Computed values

Calculations on the B1 LiF(100)/tetragonal Ga2AsP(100) [zincblende (110)] heterojunction, fit 2 with r²SCAN+rVV10 with HSE06 band edges yield a valence offset (film less substrate) of -5.77 eV and a conduction offset (film less substrate) of 4.32 eV. Calculations on P41212 SiO2(001) on C2/c SrGeO3(10-1) with r²SCAN+rVV10 with HSE06 band edges yield a valence offset (film less substrate) of -1.20 eV and a conduction offset (film less substrate) of 1.09 eV. With r²SCAN+rVV10 with HSE06 band edges, we obtain for the cubic BaF2(110)/cubic RbH(110) heterojunction, fit 3 a valence offset (film less substrate) of -4.51 eV and a conduction offset (film less substrate) of 0.423 eV. Calculations on the hexagonal CdS(11-20)/tetragonal CuInS2(101) heterojunction with r²SCAN+rVV10 with HSE06 band edges yield a valence offset (film less substrate) of -0.900 eV and a conduction offset (film less substrate) of 0.103 eV. In experiments on the interface of CdS with CuInS2, the valence band offset is 0.6 eV (in size, core-level XPS). With r²SCAN+rVV10 with HSE06 band edges, we obtain for the B1 CdO(100)/trigonal La2O3(0001) heterojunction a valence offset (film less substrate) of 0.666 eV and a conduction offset (film less substrate) of -3.73 eV. Calculations on the hexagonal BN(0001)/cubic InP(110) heterojunction with r²SCAN+rVV10 with HSE06 band edges yield a valence offset (film less substrate) of -1.07 eV and a conduction offset (film less substrate) of 3.06 eV. With r²SCAN+rVV10 with HSE06 band edges, we obtain for Fm-3m KBr(100) on Fm-3m K2Se(110), fit 2 a valence offset (film less substrate) of -1.93 eV and a conduction offset (film less substrate) of 0.623 eV. Calculations on the hexagonal WS2(0001)/t-ZrO2(101) heterojunction with r²SCAN+rVV10 with HSE06 band edges yield a valence offset (film less substrate) of 2.87 eV and a conduction offset (film less substrate) of -1.31 eV. Calculations on the cubic ZnS(110)/orthorhombic ZnGeN2(010) heterojunction, fit 2 with r²SCAN+rVV10 with HSE06 band edges yield a valence offset (film less substrate) of 0.598 eV and a conduction offset (film less substrate) of 0.738 eV. Calculations on the SiO2(101) [P41212]/orthorhombic ZnGeN2(010) heterojunction with r²SCAN+rVV10 with HSE06 band edges yield a valence offset (film less substrate) of -1.81 eV and a conduction offset (film less substrate) of 2.48 eV. Calculations on the orthorhombic Sc2Te3(001)/antiferroelectric PbZrO3(100) heterojunction with r²SCAN+rVV10 with HSE06 band edges yield a valence offset (film less substrate) of 1.38 eV and a conduction offset (film less substrate) of -1.83 eV. With r²SCAN+rVV10 with HSE06 band edges, we obtain for the t-HfO2(001)/rhombohedral InBO3(10-14) heterojunction a valence offset (film less substrate) of -0.607 eV and a conduction offset (film less substrate) of 0.938 eV.